Computed values

Crystal  Space group  Method  Result  measured
Pt7IrO15F  P3_2  B3LYP  density 12.28 g/cm³; energy above competing phases 115 meV/atom  -
zirconium dialuminide  Fd-3m  DFT-r2SCAN  density 4.57 g/cm³; energy above competing phases -53 meV/atom; cohesive energy 4.90 eV/atom; states at Fermi level 0.21 per eV per atom  ZrAl2 (C14, MgZn2 type Laves phase, P63/mmc): density 4.56 g/cm³ (calculated from X-ray cell)
SrLa2Ga5  R-3m  r2SCAN+rVV10  density 5.68 g/cm³; cohesive energy 3.93 eV/atom; states at Fermi level 0.475 per eV per atom  -
TlTa2S4  P2_1/m  DFT-r2SCAN  density 7.17 g/cm³; energy above competing phases 102 meV/atom; cohesive energy 5.32 eV/atom; states at Fermi level 0.19 per eV per atom  -
gamma-yttrium disilicate  -  DFT-r2SCAN  density 4.05 g/cm³; energy above competing phases -22 meV/atom; cohesive energy 6.91 eV/atom  density 4.04 g/cm³ (γ, theoretical density)
FeCoB2  Pmc2_1  DFT-r2SCAN  density 7.27 g/cm³; energy above competing phases 41 meV/atom; states at Fermi level 0.32 per eV per atom  -
Pd4Zn3Si  Im-3m  DFT-r2SCAN  density 9.75 g/cm³; energy above competing phases 43 meV/atom; cohesive energy 3.71 eV/atom; states at Fermi level 0.34 per eV per atom  -
Pt2Tl3Sn  Pn-3m  DFT-r2SCAN  density 12.97 g/cm³; energy above competing phases 84 meV/atom; cohesive energy 3.68 eV/atom; states at Fermi level 0.36 per eV per atom  -